BaPd2Sn2 (C2/m), +2.4% [100] uniaxial strain; HSE; calculated band gap 0.00 eV
zinc-blende BeS; HSE06+D3(BJ); calculated band gap 4.07 eV [lab value: band gap 5.5 eV]
Pd3SnSe5 (R3); optB88-vdW; calculated band gap 0.00 eV
fluorite-type SnO2; r²SCAN; calculated band gap 0.84 eV [lab value: SnO2 (phase not stated): band gap 3.6 eV (macroscopic bulk)]